DFT results

Ta (Im-3m), S_i, in equilibrium with S2 at 1 bar, compound phases excluded | PBEsol on rescaled r2SCAN geometries (remark: not checked against measurements; beyond the dilute limit, so only a formal value) | log₁₀ solubility of S (S/host atomic ratio) at 100 °C 7.7 | log₁₀ solubility of S (S/host atomic ratio) at 400 °C 2.1 | log₁₀ solubility of S (S/host atomic ratio) at 800 °C -0.4